1. Ag2MnGeS4 (space group I-4), neutral Mn vacancy, 32-atom cell: OFR2 total magnetization of the cell 3.001 Bohr magnetons, highest spin magnetic moment among all atomic sites 4.269 Bohr magnetons
2. CrAgSrSe3 (space group P2_1/m, No. 11), neutral Cr vacancy defect (VCr), 24-atom supercell: r²SCAN (remark: doubtful: the moment doesn't fit the electron count, so bands are partly filled on this k-mesh) total magnetization of the cell 7.267 Bohr magnetons, highest spin magnetic moment among all atomic sites 3.054 Bohr magnetons
3. CuIrS2 (space group P21/m), Ti substituting for Ir, 1 in 8: GGA-PBEsol (remark: doubtful: the moment doesn't fit the electron count, so bands are partly filled on this k-mesh) total magnetization of the cell 0.809 Bohr magnetons, highest spin magnetic moment among all atomic sites 0.428 Bohr magnetons
4. ZnAl2O4 spinel (space group Fd-3m), Ru substituting for Zn, 1 in 4: r²SCAN total magnetization of the cell 4 Bohr magnetons, highest spin magnetic moment among all atomic sites 2.678 Bohr magnetons
5. NaH4AsO5 (space group P2_1/m, No. 11), Sn-on-As substitution (SnAs), 1 in every 4 substituted: vdW-DF-cx total magnetization of the cell 1 Bohr magnetons, highest spin magnetic moment among all atomic sites 0.678 Bohr magnetons
6. ordered ZnGe0.5Si0.5N2 (space group I-4, No. 82), In-on-Ge substitution (InGe), 1 in every 4 substituted: TASK total magnetization of the cell 0.996 Bohr magnetons, highest spin magnetic moment among all atomic sites 0.132 Bohr magnetons
7. Hf2S3Se (space group P3m1), neutral S vacancy (site 3 of 3), 24-atom cell: rSCAN (remark: doubtful: the moment doesn't fit the electron count, so bands are partly filled on this k-mesh) total magnetization of the cell 1.072 Bohr magnetons, highest spin magnetic moment among all atomic sites 0.139 Bohr magnetons
8. CuK3C4N4 (space group R3c, No. 161), neutral Cu vacancy defect (VCu), 48-atom supercell: GGA-PBEsol total magnetization of the cell 1 Bohr magnetons, highest spin magnetic moment among all atomic sites 0.226 Bohr magnetons
9. Cu3Gd3Sb4 (space group I-43d, No. 220), Si-on-Sb substitution (SiSb), 1 in every 16 substituted: GGA-PBEsol (remark: doubtful) total magnetization of the cell 83.26 Bohr magnetons, highest spin magnetic moment among all atomic sites 6.942 Bohr magnetons
10. ordered In0.5Ga0.5P0.5As0.5 (space group P-4m2, No. 115), Ge-on-P substitution (GeP) (next to 4 In), 1 in every 8 substituted: DD-RSH-CAM (remark: doubtful) total magnetization of the cell 1 Bohr magnetons
11. hcp Co, Be at a substitutional site (BeCo), 1 in every 36 substituted: TM (remark: doubtful) total magnetization of the cell 56.59 Bohr magnetons
12. SnLiRbF6 (space group P312, No. 149), neutral H at an interstitial site (H_i), 27-atom supercell: r²SCAN total magnetization of the cell 1 Bohr magnetons
13. AgVF6 (space group P42/mcm), neutral F vacancy (site 2 of 2), 32-atom cell: r2SCAN+D3(BJ) total magnetization of the cell 1 Bohr magnetons, highest spin magnetic moment among all atomic sites 0.732 Bohr magnetons
14. NbAlSr2O6 (space group Fm-3m, No. 225), Y-on-Nb substitution (YNb), 1 in every 4 substituted: GGA-PBEsol (remark: doubtful: the moment doesn't fit the electron count, so bands are partly filled on this k-mesh) total magnetization of the cell 1.333 Bohr magnetons, highest spin magnetic moment among all atomic sites 0.099 Bohr magnetons
15. Mg2SiO4 (space group P-3m1, No. 164), Pt-on-Mg substitution (PtMg) (site 2 of 2), 1 in every 12 substituted: PBEsol+SOC total magnetization of the cell 1.953 Bohr magnetons, highest spin magnetic moment among all atomic sites 1.232 Bohr magnetons, maximum absolute local orbital moment 0.390 Bohr magnetons
16. Al3NP2 (space group P3m1), neutral P vacancy (site 1 of 4), 48-atom cell: TM (remark: doubtful) total magnetization of the cell 0.500 Bohr magnetons, highest spin magnetic moment among all atomic sites 0.021 Bohr magnetons
17. Na2Fe2OSe2 (space group I4/mmm), neutral Na vacancy, 35-atom cell: HSE total magnetization of the cell 39.02 Bohr magnetons, highest spin magnetic moment among all atomic sites 3.557 Bohr magnetons
18. SiO2 (space group C2/m, No. 12), N-on-O substitution (NO) (site 2 of 8), 1 in every 24 substituted: GGA-PBEsol total magnetization of the cell 1 Bohr magnetons, highest spin magnetic moment among all atomic sites 0.564 Bohr magnetons
19. t-HfO2, Cr-on-Hf substitution (CrHf), 1 in every 8 substituted: LDA+U total magnetization of the cell 2.001 Bohr magnetons, highest spin magnetic moment among all atomic sites 2.048 Bohr magnetons
20. InGaAlP3 (space group P1), neutral P interstitial, 24-atom cell: HSE (remark: doubtful) total magnetization of the cell 0.500 Bohr magnetons, highest spin magnetic moment among all atomic sites 0.101 Bohr magnetons
21. gamma′-AlNi3, Pb-on-Ni substitution (PbNi), 8.33% Pb-doped: AM05 total magnetization of the cell 0.000 Bohr magnetons, highest spin magnetic moment among all atomic sites 0.000 Bohr magnetons
22. Fe2Ge3 (space group P-4c2), Bi substituting for Ge (5-fold site), 1 in 24: GGA-PBEsol (remark: doubtful: the moment doesn't fit the electron count, so bands are partly filled on this k-mesh) total magnetization of the cell 0.824 Bohr magnetons, highest spin magnetic moment among all atomic sites 0.167 Bohr magnetons
23. Ba2BiTaO6 (space group R-3), Lu substituting for Ta, 1 in 4: r²SCAN (remark: doubtful) total magnetization of the cell 1.977 Bohr magnetons
24. NaRhSe2 (space group R3m), Cl substituting for Se (site 1 of 2), 25% Cl: WC (remark: doubtful) total magnetization of the cell 0.225 Bohr magnetons, highest spin magnetic moment among all atomic sites 0.138 Bohr magnetons